Simulation summary

Compound & Symmetry & Functional & Reflectance (450 nm) [%] & Reflectance (550 nm) [%] & Reflectance (633 nm) [%] & Reflectance (650 nm) [%] \\
\hline
BiIn2S4 & Imma & r2SCAN+rVV10 & 28 & 24 & 22 & 21 \\
hexagonal LaAu₆Al₄ & P6̄m2 & DFT (r2SCAN) & 56 & 60 & 65 & 65 \\